compound & symmetry & case & theory & remark & top optical phonon [cm⁻¹] \\
\hline
CoIn2 & I4/mcm & - & PBEsol & without LO-TO splitting & 239 \\
Co2 Pd1 Pt5 & I4/mmm, No. 139 & +1.2% uniaxial strain along [001] & MACE-MPA-0 (machine-learned potential) & without LO-TO splitting & 222 \\